At the r2SCAN+rVV10 level, Tl2MnGeTe4 [I-42m] shows a band gap pressure coefficient of -160 meV/GPa, a computed slope of Eg versus the natural logarithm of volume of 4.38 eV, a computed rate of change of the minimum vertical gap with the natural logarithm of volume of 4.18 eV, a volume dependence of the magnetic moment, ∂ln m/∂ln V of 0.08 and a bulk modulus of elasticity of 27.3 GPa. According to r2SCAN meta-GGA, TiFePtAl [F-43m, no. 216] has a cell volume per atom of 14 Å³ per atom. According to r2SCAN meta-GGA, ZrMnSb₂ [P-3m1, no. 164] has a bulk modulus K of 69 GPa. According to HSE06 hybrid DFT, V₆O₅F₁₉ [P1, no. 1] has a computed smallest valence-to-conduction band separation at the same k-point of 3.57 eV. According to r2SCAN meta-GGA, La₄Pt₃Ga [Pmm2, no. 25] has an intraband plasma frequency of 3.27 eV, a Fermi-surface rms average of vF of 3.68 ×10⁵ m/s, a figure of merit ρ0λ of 19.0 ×10⁻¹⁶ Ω m², a lowest Drude plasma frequency of 2.27 eV, a maximum plasma frequency of 3.82 eV and a ρλ along the most favorable axis of 14.5 ×10⁻¹⁶ Ω m². At the r2SCAN meta-GGA level, NiIrZnGa [F-43m] shows an occupation n_4s per Ga atom of 1.2, a barycentre of the filled part of the Ga 4s band referenced to the Fermi energy of -8.10 eV, an occupation n_4p per Ga atom of 2.6 and a barycentre of the filled part of the Ga 4p band referenced to the Fermi energy of -4.78 eV. According to r2SCAN shifted to the HSE06 gap, Li₂GaAlO₄ [Pmn2₁, no. 31] has an energy at which direct absorption first reaches 1 per micrometre of 5.89 eV, a computed energy difference ΔE (absorption onset minus band gap) of 0.17 eV, an energy at which direct absorption first reaches 10 per micrometre of 6.46 eV, a direct-transition absorption coefficient α(589 nm) of 0.00 per μm and a photovoltaic efficiency limit of a 0.5 μm film from direct optical transitions of 0.0 %. At the r2SCAN meta-GGA level, Rb₂AuF₆ [C2/m, no. 12] shows a maximum spin moment within an atomic sphere of 0.39 μ_B.